RuCo3Zr4Si4 (space group P-1) by r2SCAN+rVV10 → mean density of states in a window of roughly ±0.4 eV centred on E_F 0.521 states/eV per atom, energy relative to the composition-weighted average of ZrCoSi and ZrRuSi in their Cmcm forms 0.856 meV per atom
Y8C3NS4 (space group R-3m), neutral C monovacancy (V_C), 32-atom supercell by r2SCAN+D3(BJ) → mean density of states in a window of roughly ±0.4 eV centred on E_F 0.245 states/eV per atom
Al4Pt2TaTi (space group Pmm2), neutral Pt monovacancy (V_Pt) (next to 6 Al, 2 Pt, 2 Ta and 2 Ti), 32-atom supercell by DFT-r2SCAN → mean density of states in a window of roughly ±0.4 eV centred on E_F 0.607 states/eV per atom
AgCrY2C (space group P4/mmm), Mg dopant on an Ag site (Mg_Ag), 1 out of 6 by DFT-r2SCAN → mean density of states in a window of roughly ±0.4 eV centred on E_F 0.409 states/eV per atom, spin polarization around the Fermi energy -7.78 %, total spin moment m_s of the cell 15.12 Bohr magnetons, maximum site-projected spin moment 2.502 Bohr magnetons
Al3Ru8Ti5 (space group P2/m), neutral Ti monovacancy (V_Ti) (next to 1 Al, 8 Ru and 5 Ti), 32-atom supercell by DFT-r2SCAN → mean density of states in a window of roughly ±0.4 eV centred on E_F 0.611 states/eV per atom
AlFe2Si (space group P4/mmm), Mn dopant on a Fe site (Mn_Fe), 1 out of 16 by DFT-PBEsol → mean density of states in a window of roughly ±0.4 eV centred on E_F 0.774 states/eV per atom, spin polarization around the Fermi energy -12.05 %, total spin moment m_s of the cell 3.558 Bohr magnetons, maximum site-projected spin moment 1.840 Bohr magnetons
HgIn4Te3 (space group P2/c) by DFT-HSE06 → mean density of states in a window of roughly ±0.4 eV centred on E_F 0.296 states/eV per atom
TaHf2VC4 (space group R-3m), neutral N in an interstitial position (N_i), 32-atom supercell by DFT-r2SCAN → mean density of states in a window of roughly ±0.4 eV centred on E_F 0.306 states/eV per atom
PdIr2W (space group P-6m2), Au dopant on a Pd site (Au_Pd), 25% Au-doped, under +0.75% (0001) epitaxial strain by DFT (LDA) → mean density of states in a window of roughly ±0.4 eV centred on E_F 0.627 states/eV per atom
Si7C4Ge3 (space group P1), neutral Si monovacancy (V_Si) (site 2 of 7), 28-atom supercell by r2SCAN+SOC → mean density of states in a window of roughly ±0.4 eV centred on E_F 0.195 states/eV per atom
CaNiCuSi2 (space group I-4m2), neutral N interstitial, 25-atom cell by HISS → mean density of states in a window of roughly ±0.4 eV centred on E_F 0.287 states/eV per atom
Ni5AuTe8 (space group I-4m2) by DFT (LDA) → mean density of states in a window of roughly ±0.4 eV centred on E_F 0.635 states/eV per atom
TiTa4C4 (space group I4/m) by DFT-r2SCAN → mean density of states in a window of roughly ±0.4 eV centred on E_F 0.381 states/eV per atom
GaIrSrO6 (space group P312), Pb dopant on a Ga site (Pb_Ga), 1 out of 6 by DFT-PBEsol → mean density of states in a window of roughly ±0.4 eV centred on E_F 0.638 states/eV per atom
In9GaSn2 (space group P4/mmm) by r2SCAN+rVV10 → mean density of states in a window of roughly ±0.4 eV centred on E_F 0.463 states/eV per atom
Mo2N (space group Pmmn), neutral N monovacancy (V_N), 24-atom supercell by DFT (LDA) → mean density of states in a window of roughly ±0.4 eV centred on E_F 0.545 states/eV per atom